DFT results

Task: estimate the r2SCAN+rVV10 result for a Cl atom (bonded to Al of the surface) of reacted SiMe3Cl (split into C3H9Si (on F) and Cl (on Al)) on (0001) surface of AlN with three fluorine atoms for every four outermost aluminum atoms (coverage 1.00 × 10¹⁴ cm⁻²) (remark: the slab has an unscreened polarization field; other products may be lower).
Answer: length of the Cl-Al bond to the substrate 2.14 angstrom and vertical position with respect to the top non-H surface atom prior to adsorption 0.3 angstrom

Task: estimate the optB88-vdW//rev-vdW-DF2 result for Pt(CH3)2(CO)2* → Pt(CH3)(CO)2* + CH3* on Pt(111) (remark: this method puts whole depositions too far uphill; a ligand is bound by another atom than usual).
Answer: reaction energy relative to isolated adsorbed species, without coadsorbate interactions -0.19 eV